## PdSe2 (Pa-3), started as Pbca
vdW-DF-C09 results
VRH Poisson's ratio: 0.375
polycrystalline longitudinal sound velocity: 4.134 km/s
transverse elastic wave velocity in the polycrystal: 1.849 km/s
Debye temperature from elastic constants: 228.4 K

## ordered Cd₀.₈Hg₀.₂Te (Imm2)
DFT-LDA results
remark: without LO-TO splitting
highest optical phonon frequency at Γ: 170 1/cm

## ScAlN2 (Cm)
r2SCAN+D3(BJ) results
V/N: 10 Å³ per atom

## magnesium indium oxide (I4/mmm)
DFT (PBE) results
density: 6.285 g cm⁻³
average nearest-neighbor distance: 1.977 Å
lattice constant a: 3.847 Å
c lattice constant: 11.35 Å
mean distance between the indium site and the 9 closest atoms: 2.556 Å

## TaVC₂ (P4/mmm)
optB88-vdW results
V/N: 10 Å³ per atom

## Na₃Cl₂Br (P6̄m2)
DFT (PBE) results
ΔEf: -1.7 eV/atom

## CuRb₅Se₃ (P6̄2m)
DFT (PBE) results
conduction-band effective mass: 0.23 mₑ

## orthorhombic NiGe (Pnma)
RPBE results
ΔEf: -0.3 eV/atom

## HfO2 (Pca21)
DFT (PBEsol) results
energy relative to the fluorite phase: -48.03 meV/atom

## Nb₂B (I4/mcm)
DFT-LDA results
remark: doubtful: it includes the strain energy of another functional's geometry
ΔEf: -0.5 eV/atom

## Zr2S3Se, sheet
DFT (PBEsol) results
conduction-band effective mass: 0.42 mₑ

## ScSbS₃, 2D slab
DFT (PBE) results
remark: doubtful
ionization energy: 5.3 eV

## MgSn4O5 (R3m)
r2SCAN meta-GGA results
conduction-band effective mass: 0.52 mₑ

## PbCuZr (P6₃/mmc)
PET-OMat-S (machine-learned potential) results
lowest ω_opt(Γ) (< 0 if imaginary): -74.69 1/cm

## NaSrTa2O6 (Cmmm), +2% biaxial strain in the (001) plane, other dimensions held
PET-OMAD-S (machine-learned potential) results
remark: doubtful
strain energy: 11.50 meV/atom
direction-averaged in-plane stress σip (positive for tension): 7.697 GPa

## ordered W₀.₅Mo₀.₅N (Pmm2), under uniaxial strain of -0.75% in the [010] direction
r2SCAN meta-GGA results
near-Fermi-level density of states (DOS, window half-width ≈ 0.2 eV): 0.513 states/eV per atom
average Fermi velocity: 5.426 10⁵ m/s
strain energy: 1.095 meV/atom
tension-positive uniaxial stress: -4.530 GPa